DFT results

formula & space group & system & theory & remark & result \\
\hline
cadmium selenide & P6$_{3}$mc & (0001) intrinsic stacking fault of type I2 with an Li interstitial, +1 charge state, referenced to its preferred bulk site on the energetically favored side of the polar fault & r²SCAN (VASP) & not checked against measurements; uncertain by about 0.01 eV from the potential step across the fault & site energy E$_{site}$ for a position adjacent to 4 Se and offset 1.3 Å from the middle of the fault toward the anion-polar face -0.163 eV; relative defect energy ΔE at a site with 4 cadmium and 6 selenium neighbours, 1.3 Å from the fault mid-plane on the cation-face side 0.246 eV; E$_{site}$ (2.2 Å from the fault midplane toward the cation face, neighbors: 4 Se) -0.144 eV; site energy at 2.2 Å from the fault center toward the anion face, next to 4 Cd and 6 Se 0.223 eV; site energy E$_{site}$ for a position adjacent to 3 Se and offset 5.0 Å from the middle of the fault toward the anion-polar face 0.006 eV; E$_{site}$ (5.7 Å from the fault midplane toward the cation face, neighbors: 3 Se) 0.054 eV \\
scandium trialuminide & Pm-3m & substitutional Si solute on the Al site at a coherent (111) twin boundary, reflection twin, referenced to its site in the bulk & RPBE on rescaled r²SCAN geometries (VASP) & not checked against measurements & site energy at 0.0 Å from the fault center with 8 Al and 4 Sc neighbors -0.150 eV; site energy at 2.3 Å from the fault center with 8 Al and 4 Sc neighbors 0.008 eV \\